DFT results

r²SCAN+rVV10+SOC gives SnGe2Sb6S3Te9 (space group Cm) (remark: doubtful: it includes the strain energy of another functional's geometry) an alloy formation enthalpy from the R3m parent compounds GeSb2STe3 and SnSb2STe3 of -0.314 meV/atom.